Simulation summary

At the r²SCAN+rVV10 level, ThRaSb2 (R-3m, No. 166) shows an electron mass (in the ab plane) of 0.28 m_e and an electron mass (along c) of 0.25 m_e.

At the r²SCAN+rVV10 level, Al2Se2S (C2/m) shows an electron mass (along b) of 0.22 m_e, an electron mass (at 26° from the normal to the ab plane) of 2.4 m_e and an electron mass (at 9° from [101]) of 4.3 m_e.

According to r²SCAN+rVV10, PuIn3Y2Te6 (C2/m, No. 12) has an electron mass (at 8° from the normal to the bc plane) of 8.1 m_e, an electron mass (along b) of 11 m_e and an electron mass (at 8° from c) of 20 m_e.

According to r²SCAN+U, Fe3OF5 (Pmn21, No. 31) has an electron mass (along a) of 16 m_e and an electron mass (along b) of 37 m_e.

At the r²SCAN+rVV10 level, Re4Xe3O10F14 (P-1, No. 2) shows an electron mass (at 20° from the normal to the ab plane) of 5.8 m_e and an electron mass (at 14° from b) of 14 m_e.

At the DFT (r2SCAN) level, TlVPS5 (C2/m) shows an electron mass (along b) of 1.7 m_e.

At the r²SCAN+rVV10 level, ordered W0.5Mo0.5TeSe (P-6m2, No. 187) shows an electron mass (in the ab plane) of 0.32 m_e.

According to r²SCAN+rVV10, BaSrZnSe3 (Pnma) has an electron mass (along b) of 0.26 m_e, an electron mass (along a) of 0.61 m_e and an electron mass (along c) of 1.1 m_e.

At the DFT (r2SCAN) level, BaPdO2 (Cmcm) shows an electron mass (along c) of 0.90 m_e, an electron mass (along a) of 3.4 m_e and an electron mass (along b) of 21 m_e.

At the DFT (r2SCAN) level, CdSeO3 (Pnma) shows an electron mass (along c) of 0.69 m_e, an electron mass (along b) of 0.93 m_e and an electron mass (along a) of 1.1 m_e.

According to DFT (r2SCAN), Sn2CaS3 (P-3m1, No. 164) has an electron mass (in the ab plane) of 0.24 m_e and an electron mass (along c) of 0.48 m_e.

At the DFT (r2SCAN) level, Ag6MgF8 (R-3) shows an electron mass (in the ab plane) of 0.49 m_e and an electron mass (along c) of 0.57 m_e.

At the DFT (r2SCAN) level, InAl2P3 (Cc) shows an electron mass (along b) of 0.28 m_e, an electron mass (at 33° from the normal to the bc plane) of 0.32 m_e and an electron mass (at 33° from c) of 0.65 m_e.

At the r²SCAN+U level, K5UO5 (C2/m) shows an electron mass (along b) of 0.71 m_e, an electron mass (at 7° from c) of 0.99 m_e and an electron mass (at 7° from the normal to the bc plane) of 1.3 m_e.

According to r²SCAN+U, Ni2Rb2TeO6 (C2/m, No. 12) has an electron mass (at 8° from c) of 0.56 m_e and an electron mass (across that direction) of 0.45 m_e.

At the r²SCAN+rVV10 level, In5AuSe8 (C2, No. 5) shows an electron mass (at 8° from [101]) of 0.093 m_e, an electron mass (at 8° from [10−1]) of 0.11 m_e and an electron mass (along b) of 0.16 m_e.

At the DFT (r2SCAN) level, Tl6PoO6 (R-3, No. 148) shows an electron mass (in the ab plane) of 0.81 m_e and an electron mass (along c) of 1.3 m_e.

According to DFT (r2SCAN), Li2VPN4 (I-4) has an electron mass (in the ab plane) of 1.4 m_e and an electron mass (along c) of 1.1 m_e.

According to r²SCAN+U, Ni5SbP6O24 (R3, No. 146) has an electron mass (in the ab plane) of 4.1 m_e.

At the r²SCAN+rVV10 level, Ce3LaRb4S8 (R-3m, No. 166) shows an electron mass (in the ab plane) of 3.4 m_e and an electron mass (along c) of 2.1 m_e.

At the DFT (r2SCAN) level, Ba(H2PO4)2 (Pccn) shows an electron mass (along a) of 0.50 m_e, an electron mass (along b) of 0.51 m_e and an electron mass (along c) of 0.53 m_e.

At the r²SCAN+rVV10 level, Cs8OCl3F3 (R-3m, No. 166) shows an electron mass (in the ab plane) of 0.53 m_e and an electron mass (along c) of 0.57 m_e.

According to r²SCAN+rVV10, VU2K2Se6 (C2/m, No. 12) has an electron mass (along b) of 1.2 m_e, an electron mass (along a) of 2.0 m_e and an electron mass (normal to the ab plane) of 40 m_e.

According to DFT (r2SCAN), Na2ReF6 (P42/mnm) has an electron mass (in the ab plane) of 49 m_e and an electron mass (along c) of 37 m_e.

At the DFT (r2SCAN) level, YDy2TbN4 (P2/m, No. 10) shows an electron mass (along b) of 0.18 m_e, an electron mass (along [10−1]) of 0.19 m_e and an electron mass (along [101]) of 0.20 m_e.

According to DFT (r2SCAN), Al2Sr3N4 (C2/c, No. 15) has an electron mass (at 8° from c) of 0.98 m_e, an electron mass (along b) of 1.3 m_e and an electron mass (at 8° from the normal to the bc plane) of 1.4 m_e.

According to DFT (r2SCAN), AgCe2LiO2Te2 (P-4m2, No. 115) has an electron mass (in the ab plane) of 1.9 m_e.

At the DFT (r2SCAN) level, TiMgYS4 (Imma, No. 74) shows an electron mass (along c) of 0.70 m_e, an electron mass (along b) of 0.83 m_e and an electron mass (along a) of 0.88 m_e.

At the DFT (r2SCAN) level, PdHgP2O7 (C2/c, No. 15) shows an electron mass (at 9° from the normal to the ab plane) of 1.0 m_e, an electron mass (along b) of 3.0 m_e and an electron mass (at 9° from a) of 3.3 m_e.

At the DFT (r2SCAN) level, CdSiO3 (P21/c) shows an electron mass (at 10° from [10−1]) of 0.42 m_e and an electron mass (across that direction) of 0.39 m_e.

According to r²SCAN+rVV10, Al4CdSb4S (R3m, No. 160) has an electron mass (in the ab plane) of 0.25 m_e and an electron mass (along c) of 0.16 m_e.

According to r²SCAN+U+rVV10, VSn2CsBr8 (P-1, No. 2) has an electron mass (along a) of 3.3 m_e, an electron mass (at 6° from [01−1]) of 7.0 m_e and an electron mass (at 17° from [011]) of 15 m_e.